Calculated properties

Formula & Case & Theory & Remark & Chemical shift of the O K absorption edge onset vs. the same atom with the defect absent [eV] & O K-edge absorption centroid shift relative to the same atom without the defect [eV] \\
\hline
InGaZnO4 (amorphous) & O atom (of a hydroxyl; neighbours Ga at 2.00 Å (which has 5 O), In at 2.28 Å (5 O); H at 0.982 Å; 0.98 Å from the defect) at interstitial H (charge +1; as a hydroxyl; nearest metals Ga at 2.4 Å, In at 2.6 Å, Ga at 2.8 Å, Ga at 2.9 Å and Zn at 3.0 Å) & LAK with a full core hole on r2SCAN geometries & such values missed their lab check; a learned potential made the glass; includes a lasting rearrangement of the glass & 1.74 & 0.63 \\